Computed values

At the DFT (r2SCAN) level, Pd<sub>4</sub>Zn<sub>2</sub>GaGe [P4/mmm] shows a volume of 14.3 Å³/atom. According to DFT (r2SCAN), Hf<sub>3</sub>Pd<sub>2</sub>PtGa<sub>3</sub> [P-6] has a volume of 17.1 Å³/atom. According to DFT (r2SCAN), Rb3PuF6 [P21/c] has a volume of 21.9 Å³/atom. At the DFT (r2SCAN) level, YScS [P3m1] shows a volume of 23.4 Å³/atom.